DFT results

| crystal | space group | functional | ΔH_f [eV per atom] |
|---|---|---|---|
| vanadium molybdenum bromide (VMoBr6) | P4_2/m | r²SCAN+U+rVV10 | -0.92 |
| NaScO2 | Fd-3m | hybrid DFT (HSE06) | -2.95 |